compound; symmetry; case; method; remark; result
ordinary Si–O bond in the vicinity of the interface of amorphous La2O3 on amorphous SiO2; -; 2.7 Å into the amorphous SiO2 from interface 1, total charge 0, reaction: Si-O + NH3 → Si-NH2 + H-O; DFT-r2SCAN; "one path at one site in one model; only H's modes are counted; not checked against measurements"; "zero-point correction to the forward barrier (with hydrogen) -0.153 eV; zero-point correction to the forward barrier (with deuterium) -0.108 eV; zero-point correction to the reverse barrier (with hydrogen) -0.116 eV; zero-point correction to the reverse barrier (with deuterium) -0.082 eV; zero-point correction to the reaction energy (with hydrogen) -0.037 eV; zero-point correction to the reaction energy (with deuterium) -0.026 eV"
ZrAl3; I4/mmm; free-standing (001) slab, 3.66 nm thick,, D0₂₃ structure, 25 atomic layers, Al-terminated on both faces with the cut 2.14 Å above the next Al/Zr layer, 300 K, current along [110]; RPBE on rescaled r2SCAN geometries; not checked against measurements; "ballistic conductance per width (Fermi level shifted by -0.2 eV) 18.9 G₀/nm; ballistic conductance per width (Fermi level shifted by -0.1 eV) 20.1 G₀/nm; ballistic conductance per width (Fermi level shifted by +0.1 eV) 21.3 G₀/nm; ballistic conductance per width (Fermi level shifted by +0.2 eV) 23.6 G₀/nm"
SiC; P63mc; N replacing Si at an edge-type threading dislocation with an a-type Burgers vector, 4H, Burgers vector b = 1/3⟨11-20⟩, dislocation line ∥ [0001], (1-100) glide plane, most stable core found, one defect every 10.1 Å along the dislocation; HSE06 on r2SCAN geometries; not checked against measurements; "most stable charge state (at the core, Fermi level at mid-gap) 1 e; most stable charge state (in the bulk, Fermi level at mid-gap) 1 e; transition level above the bulk valence band (+1/0, in the bulk) 1.85 eV; transition level above the bulk valence band (0/-1, in the bulk) 2.12 eV"
a single P adatom on monolayer h-BN; -; -; transition-state theory on PBEsol; "the same calculation in r2SCAN+rVV10 missed its lab check on barriers; the search for paths was incomplete; a saddle lies slightly off the traced path; the saddle is unconfirmed; assumes that the spin changes freely along the path; functionals disagree on its spin; the prefactor is assumed, and may be tenfold off"; "rate per path of hopping in the easiest direction (25 °C) 3.5e+09 s⁻¹; rate per path of hopping in the easiest direction (100 °C) 2e+10 s⁻¹; rate per path of hopping in the easiest direction (250 °C) 1.5e+11 s⁻¹; rate per path of hopping in the easiest direction (400 °C) 5.1e+11 s⁻¹"
GaMe3 adsorbed on Pt(111), with a quarter layer of O in fcc hollows (2×2); -; molecularly adsorbed at 0.94 per nm²; r2SCAN+rVV10; at best metastable, as a reacted form is lower in r2SCAN+rVV10; "deformation energy of the surface 0.06 eV; deformation energy of the adsorbate 0.15 eV; interaction energy of the deformed adsorbate and surface -1.26 eV; nonlocal dispersion term of the adsorption energy -0.52 eV"
O3 adsorbed on bare monoclinic ZrO2(001); -; coverage 0.93 per nm², intact; HSE06-D3//r2SCAN+rVV10; "the surface is metastable, as it has a lower form; at best metastable, as a reacted form is lower in r2SCAN+rVV10; a bond of the surface opens"; adsorption energy (negative if bound) -1.77 eV
amorphous In-Ga-Zn oxide (In:Ga:Zn = 1:4:1); -; "Ga atom (bonded to 4 O; 3.82 Å from the defect) at an O vacancy (charge 0; the missing O was bonded to 1 In, 1 Ga and 1 Zn; nearest metals Ga at 1.5 Å, In at 1.8 Å, Zn at 2.5 Å, Ga at 3.3 Å and Ga at 3.5 Å)"; LAK on r2SCAN geometries; "such values missed their lab check; a learned potential made the glass"; quadrupole coupling C_Q of ⁷¹Ga 23.6 MHz
InAlP2 (P-4m2) with a substitutional Ge concentration of 6.8×10²⁰/cm³ (6.25% of In lattice sites); -; chemically ordered alloy, periodic neutral impurities, r2SCAN lattice of the undoped host, spin-orbit coupling neglected; DFT-r2SCAN; not checked against measurements; "magnetic moment per dopant 0.93 μB; magnetic moment on Ge 0.15 μB; magnetic moment on Ge's neighbors 0.26 μB"
(101) face of alpha-cristobalite SiO2 carrying 4.9 hydroxyls per square nanometre as single silanols; -; "O atom (in Cl2HOV; bonded to H and V; accepting an H bond from O) of the adsorbed product of the step O-VCl3* + H2O + H2O → O-VCl2(OH)* + HCl + H2O (earlier: VCl4 binds at O-H and loses Cl as HCl), coverage 0.61 × 10¹⁴ cm⁻²"; r2SCAN on r2SCAN+rVV10 geometries; the product may have lower forms; "Bader charge of O (ground state) -1.16 e; Bader charge of O (with the core hole, counting its charge) -0.75 e; adsorbate's gain of Bader electrons with the core hole (which overstates the charge transfer) 0.22"
zinc-blende ZnS; F-43m; K on Zn's site, in the growth that favours it most, with chemical potentials relative to the elements of -2.12 eV for K and -1.79 eV for Zn; r2SCAN with HSE06 band edges + a polaron self-interaction correction; "not converged with the cell's size; not checked against measurements"; formation energy with Fermi level at valence band top (charge 0) 2.78 eV
gas-phase reaction Fe(C5Me5)2 → Fe(C5Me5) + C5Me5; -; -; a collision-limit estimate on r2SCAN-D4//PBE0-D3(BJ); "not checked against measurements; the functionals disagree widely"; "log10 of an upper bound on the high-pressure rate constant in s⁻¹ (200 °C) -26.4; log10 of an upper bound on the high-pressure rate constant in s⁻¹ (300 °C) -17.7; log10 of an upper bound on the high-pressure rate constant in s⁻¹ (400 °C) -11.7"
Si2N2O; Cmc21; boron at the silicon position complexed with a nitrogen-on-oxygen antisite defect (BSi–NO), charge +1, spin 1/2, about C1 symmetry, nucleus: O with 2 Si at 1.60 to 1.64 Å, 4.02 Å from the atom with the most spin; PBEsol on HSE06 geometries; -; "isotropic ¹⁷O hyperfine coupling a 0.26 MHz; axial ¹⁷O hyperfine coupling b (A∥ = a + 2b) -1.95 MHz; quadrupole coupling eQVzz/h of ¹⁷O -5.06 MHz; net spin on the atom (in its Voronoi cell) 0.011 electrons"